DFT results

compound; symmetry; case; functional; result
aluminium nitride (AlN); -; point defect Zn_{i}; DD-RSH-CAM; "distance from the Zn atom to its nearest neighbour, N (charge +2) 1.89 Å; distance from the Zn atom to its nearest neighbour, N (charge 0) 1.90 Å; distance from the Zn atom to its nearest neighbour, N (charge -1) 1.85 Å"
beta-Si3N4; P63/m; Zn on Si's site; HSE06; "distance from the Zn atom to its nearest neighbour, N (charge 0) 1.89 Å; displacement of the Zn atom from the lattice site (charge 0) 0.09 Å; distance from the Zn atom to its nearest neighbour, N (charge -1) 1.90 Å; displacement of the Zn atom from the lattice site (charge -1) 0.09 Å"